DFT results

transition-state theory on rev-vdW-DF2//r2SCAN+rVV10 predicts that the reaction O-H* + Mn(MeCp)(CO)3 → O-Mn(CO)3* + MeCpH (first ligand exchange) on silanol-terminated SiO2(101) in the α-cristobalite structure, α_OH = 4.9 OH/nm² (single silanols only) (lateral cell area of 1.63 nm²) (remark: r2SCAN+rVV10 missed its lab check on barriers; a higher saddle may lie on the way; the products lie above the transition state) has a log10 of the rate constant in s⁻¹ from the adsorbed state at 100 °C of -13.6, a log10 of the rate constant in s⁻¹ from the adsorbed state at 200 °C of -7.9, a log10 of the rate constant in s⁻¹ from the adsorbed state at 300 °C of -4.2 and a log10 of the rate constant in s⁻¹ from the adsorbed state at 400 °C of -1.6.
r2SCAN+rVV10 predicts that the reaction B-O + HCl → B-Cl + H-O of one molecule with one B-O bond in Si30B8O72 glass (a borosilicate with cation ratio B:Si = 4:15) (one typical site, d(B–O) = 1.36 Å, ∠B–O–Si = 143°, attacked B coordination 3 O, leaving O coordination 1 B + 1 Si) (remark: this method missed its lab check on reaction energies; the glass is a bond-switching model) has a ΔG_r (T = 25 °C, p_i = 1 bar for every gas) of 1.15 eV, a ΔG_r (T = 400 °C, p_i = 1 bar for every gas) of 1.70 eV and a ΔG_r (T = 900 °C, p_i = 1 bar for every gas) of 2.40 eV.